Calculated properties

Formula & Space group & Case & Theory & Remark & Net magnetic moment [μB per atom] \\
\hline
VSSe & Cm & spins ferromagnetic & MS0 & - & 0.33 \\
CsCr₅Se₈ & No. 12 & under 0.5 GPa & HSE06 & - & 1.07 \\
Ru6Cd5P & Immm & - & PBEsol & - & 0.07 \\
PdRu₅Ge₃ & No. 38 & same cell size and shape as PdPt₅Ge₃ & PBEsol & - & 0.09 \\
Mg₃Co₄Ga & No. 123 & - & PBEsol & - & 0.19 \\
Pb₂RuTaO₆ & No. 123 & under 15 GPa & PBEsol & - & 0.08 \\
Zr₄WMn₅ & No. 123 & same cell size and shape as Ti₄WMn₅ & PBEsol & doubtful & 0.09 \\
PbNi₂Cl₆ & No. 162 & - & PBEsol & - & 0.44 \\
Mn2Al & P-62m & - & SCAN+rVV10 & - & 1.88 \\
BaCaMn₄P₄ & No. 6 & - & HSE06 & - & 1.39 \\
Zr₄CrC₂N₃ & No. 107 & - & HSEsol & not the ground state & 0.28 \\
NbMn₂Ga & No. 225 & - & PBEsol & - & 0.50 \\